Simulation summary

(2×2)-O/Ru(0001) (0.25 ML, hcp hollow), C atom (in CH3O3S; bonded to 3 H and S) of reacted MeSO3H (split into CH3O3S (on Ru) and H (on O)), surface coverage 0.99 nm⁻² / r²SCAN ΔSCF on r²SCAN+rVV10 geometries (remark: its lab check passed, but had no case like this; other products may be lower; the hole is probably overscreened in this small cell) / binding energy of the C 1s photoemission line (zero at the Fermi level, calibrated using one measured line) 286.45 eV
α-cristobalite SiO₂(101) surface with 4.9 single silanol groups per nm², C atom (in C6H16NSi; bonded to 2 H, N and C; one of 2 alike) of the adsorbed product of the step O-H* + SiMe3(NEt2) → O-SiMe2(NEt2)* + CH4, surface coverage 0.61 nm⁻² / PBEsol ΔSCF on r²SCAN+rVV10 geometries (remark: its lab check passed, but had no case like this; the product may have lower forms) / C 1s XPS binding energy referred to the vacuum level of the surface before adsorption and calibrated to a single measured peak 291.15 eV
amorphous HfO2 with 6.7 OH per nm², C atom (bonded to 3 F and C; C-F 1.33 to 1.38 Å, C-C 1.51 Å) of intact adsorbed hexafluoroacetylacetone (enol), coverage 0.84 per nm² / r²SCAN ΔSCF on r²SCAN+rVV10 geometries (remark: its lab check passed, but had no case like this; one small patch, and a learned potential made the glass; at best metastable, as a reacted form is lower; a bond of the surface opens; less sure, as electrons probably drifted into a level that the hole pulls down) / C 1s XPS binding energy referred to the vacuum level of the surface before adsorption and calibrated to a single measured peak 297.50 eV
pristine (0001) facet of α-phase Al₂O₃, C atom (bonded to 3 C and Ru; one of 2 alike) of intact adsorbed Ru(EtCp)2, surface coverage 0.73 nm⁻² / r²SCAN ΔSCF on r²SCAN+rVV10 geometries (remark: its lab check passed, but had no case like this) / C 1s XPS binding energy referred to the vacuum level of the surface before adsorption and calibrated to a single measured peak 290.36 eV
a-Si₃N₄ with 4.3 NH₂ sites and 4.3 NH sites per nm² of surface, C atom (bonded to H, 2 C and Zr; one of 5 alike) of intact adsorbed ZrCp(NMe2)3, surface coverage 0.86 nm⁻² / HSE06 ΔSCF on r²SCAN+rVV10 geometries (remark: its lab check passed, but had no case like this; one small patch, and a learned potential made the glass; the surface is metastable, as it has a lower form; partly dissociated, with a bond stretched by over 18%; a bond of the surface opens) / C 1s XPS binding energy referred to the vacuum level of the surface before adsorption and calibrated to a single measured peak 289.67 eV
bare (001) surface of C54-TiSi₂, C atom (bonded to O and Co, and to 2 Si and Ti of the surface) of intact adsorbed CoCp(CO)2, surface coverage 0.64 nm⁻² / RPBE ΔSCF on r²SCAN+rVV10 geometries (remark: its lab check passed, but had no case like this; the thin slab distorts; the surface is metastable, as it has a lower form; at best metastable, as a reacted form is lower; a bond of the surface opens) / binding energy of the C 1s photoemission line (zero at the Fermi level, calibrated using one measured line) 284.27 eV
bare Mo(110) surface, C atom (in C6H5S; bonded to H and 2 C, and to 2 Mo of the surface) of reacted PhSH (split into C6H5S (on Mo) and H (on Mo)), surface coverage 0.89 nm⁻² / PBEsol ΔSCF on r²SCAN+rVV10 geometries (remark: its lab check passed, but had no case like this; other products may be lower) / binding energy of the C 1s photoemission line (zero at the Fermi level, calibrated using one measured line) 284.65 eV
clean NiSi(010) slab (Miller indices referred to the Pnma cell with b shortest), C atom (bonded to 3 H, and to Ni of the surface) of intact adsorbed InMe3, surface coverage 0.89 nm⁻² / PBEsol ΔSCF on r²SCAN+rVV10 geometries (remark: its lab check passed, but had no case like this; the thin slab distorts; the surface is metastable, as it has a lower form; partly dissociated, with a bond stretched by over 18%; at best metastable, as a reacted form is lower) / binding energy of the C 1s photoemission line (zero at the Fermi level, calibrated using one measured line) 283.19 eV
clean (110) surface of RuAl, C atom (in C6H18N3Sn; bonded to 3 H and N; C-N 1.47 Å) of reacted Sn(NMe2)4 (split into C6H18N3Sn (on Al and Ru) and C2H6N (on Al and Ru)), surface coverage 1.00 nm⁻² / r²SCAN ΔSCF on r²SCAN+rVV10 geometries (remark: its lab check passed, but had no case like this; other products may be lower) / binding energy of the C 1s photoemission line (zero at the Fermi level, calibrated using one measured line) 285.18 eV
bare Co(0001) surface, C atom (in C3H7ClSi; bonded to 2 H, C and Si) of reacted Si(nPr)Cl3 (split into C3H7ClSi (on Co) and 2 × Cl (on Co)), surface coverage 1.19 nm⁻² / PBEsol ΔSCF on r²SCAN+rVV10 geometries (remark: its lab check passed, but had no case like this; other products may be lower) / binding energy of the C 1s photoemission line (zero at the Fermi level, calibrated using one measured line) 283.95 eV
(2×1)-reconstructed Si(100) surface with each dimer atom capped by one Cl, C atom (in C4H10AlO; bonded to 3 H and Al) of reacted AlMe2(OiPr) (split into C4H10AlClO (with Cl from the slab, with no bond to the surface) and CH3 (on Si)), surface coverage 0.85 nm⁻² / r²SCAN ΔSCF on r²SCAN+rVV10 geometries (remark: its lab check passed, but had no case like this; other products may be lower) / C 1s XPS binding energy referred to the vacuum level of the surface before adsorption and calibrated to a single measured peak 288.99 eV
amorphous InGaZnO₄ surface at a coverage of 6.9 OH per nm², C atom (bonded to 3 H and N; one of 8 alike) of intact adsorbed Zr(NMe2)4, surface coverage 0.86 nm⁻² / HSE06 ΔSCF on r²SCAN+rVV10 geometries (remark: its lab check passed, but had no case like this; one small patch, and a learned potential made the glass; the surface is metastable, as it has a lower form; at best metastable, as a reacted form is lower) / C 1s XPS binding energy referred to the vacuum level of the surface before adsorption and calibrated to a single measured peak 290.60 eV
TiN(111) with a mixed O/OH termination (O:OH = 2:1) filling all sites of the next N layer, C atom (in C4HF5, which has no bond to the surface; bonded to 2 C and F) of reacted hexafluorobutadiene (split into C4HF5 (with H from the slab, with no bond to the surface) and HF (with H from the slab, with no bond to the surface)), surface coverage 1.08 nm⁻² / RPBE ΔSCF on r²SCAN+rVV10 geometries (remark: its lab check passed, but had no case like this; an idealized termination; other products may be lower; a charge-transfer final state, so the main line may lie higher) / binding energy of the C 1s photoemission line (zero at the Fermi level, calibrated using one measured line) 287.16 eV
bare Ir(111) surface, C atom (in CH3; bonded to 3 H, and to Ir of the surface) of the adsorbed product of the step GaMe3 → GaMe2* + Me*, surface coverage 0.98 nm⁻² / r²SCAN ΔSCF on r²SCAN+rVV10 geometries (remark: its lab check passed, but had no case like this; the product may have lower forms) / binding energy of the C 1s photoemission line (zero at the Fermi level, calibrated using one measured line) 282.70 eV
bare Rh(111) surface, C atom (in C6H14NSi; bonded to H, N and 2 C; one of 2 alike) of reacted SiH3(NiPr2) (split into C6H14NSi (on Rh) and 3 × H (on Rh)), surface coverage 1.01 nm⁻² / r²SCAN ΔSCF on r²SCAN+rVV10 geometries (remark: its lab check passed, but had no case like this; other products may be lower; the hole is probably overscreened in this small cell; a charge-transfer final state, so the main line may lie higher) / binding energy of the C 1s photoemission line (zero at the Fermi level, calibrated using one measured line) 285.85 eV
clean (110) surface of NiAl, C atom (bonded to 3 H and C) of intact adsorbed HNEtMe, surface coverage 1.08 nm⁻² / r²SCAN ΔSCF on r²SCAN+rVV10 geometries (remark: its lab check passed, but had no case like this; the hole is probably overscreened in this small cell; a charge-transfer final state, so the main line may lie higher) / binding energy of the C 1s photoemission line (zero at the Fermi level, calibrated using one measured line) 286.05 eV
bare W(110), C atom (in C2H4O; bonded to 3 H and C, and to W of the surface) of reacted acetic acid (split into C2H4O (on W) and O (on W)), coverage 0.88 per nm² / PBEsol ΔSCF on r²SCAN+rVV10 geometries (remark: its lab check passed, but had no case like this; other products may be lower) / binding energy of the C 1s photoemission line (zero at the Fermi level, calibrated using one measured line) 284.87 eV
(0001)-oriented hexagonal La₂O₃ with a hydroxylated surface carrying 10.0 OH sites per nm², C atom (in C6H16HfN2; bonded to 3 H and N; one of 2 alike) of the adsorbed product of the step O-H* + O-Hf(NEtMe)3* → (O)2Hf(NEtMe)2* + HNEtMe (earlier: Hf(NEtMe)4 binds at O-H and loses NEtMe as HNEtMe), surface coverage 0.83 nm⁻² / PBEsol ΔSCF on r²SCAN+rVV10 geometries (remark: its lab check passed, but had no case like this; one of several forms of this termination; the surface is metastable, as it has a lower form; the product may have lower forms; a little less sure, as it converged slowly) / C 1s XPS binding energy referred to the vacuum level of the surface before adsorption and calibrated to a single measured peak 288.97 eV
AlN(10-10) with one NH₂ adsorbed at each top-layer Al site and one H at each top-layer N site, C atom (in C2H6Al; bonded to 3 H and Al; one of 2 alike) of the adsorbed product of the step N-H* + AlMe3 → N-AlMe2* + CH4, surface coverage 1.08 nm⁻² / PBEsol ΔSCF on r²SCAN+rVV10 geometries (remark: its lab check passed, but had no case like this; the product may have lower forms) / C 1s XPS binding energy referred to the vacuum level of the surface before adsorption and calibrated to a single measured peak 287.78 eV